With r2SCAN+D3(BJ), we obtain for a sheet of hexagonal GaTe (P6₃/mmc) (2 layers) a conduction band minimum below the vacuum level of 4.0 eV. With r2SCAN, we obtain for a (0001)-oriented surface of rhombohedral Al₂S₃ (R3̄c) (8.2 Å film) a conduction band minimum below the vacuum level of 4.5 eV. With PBE, we obtain for the (11-20) surface of SiGe (R-3m) (7.9 Å film, hydrogen-capped) a conduction band minimum below the vacuum level of 3.3 eV. When GaAs (F-43m) is measured, the electron affinity is 4.07 eV (p-type). Calculations on a (101̄0)-oriented surface of wurtzite GaAs (P6₃mc) (3.5 Å film) with PBE yield a conduction band minimum below the vacuum level of 3.3 eV. Calculations on a sheet of monoclinic WMoS₂Se₂ (Cm) (5 layers) with PBE+D3(BJ) yield a conduction band minimum below the vacuum level of 4.1 eV. With HSE06, we obtain for a (110) film of CaTe (about 9 Å thick) a conduction band minimum below the vacuum level of 2.4 eV. With HSE06@PBE, we obtain for a sheet of W2SeTe3 (C2/m) (2 layers) a conduction band minimum below the vacuum level of 3.5 eV. With PBE, we obtain for a sheet of Hf3Se2S4 a conduction band minimum below the vacuum level of 5.1 eV.